Computed values

According to HSE06, tetragonal FeSr2O3Br in P4/nmm, tetragonal has a sizes of the largest moments within atomic spheres (Fe) of 3.81 μB and a sizes of the largest moments within atomic spheres (O) of 0.20 μB.
According to r²SCAN+rVV10, Ba3ZnIn in Cmcm has a width of hyperbolic range of 0.00 eV and a mean interband ε2 from 800 to 2500 nm of 31.